Computed values

Calculations on atomic H adsorbed on Mo(321) precovered with 3.6 N(CH3)2 per nm² (1.11 nm² cell) with optB88-vdW//rev-vdW-DF2 (remark: the same calculation in rev-vdW-DF2 missed its lab check on clean surfaces) yield a formation energy w.r.t. H2 gas of -0.81 eV and an adsorption energy difference from the bare surface (positive if weaker) of -0.05 eV.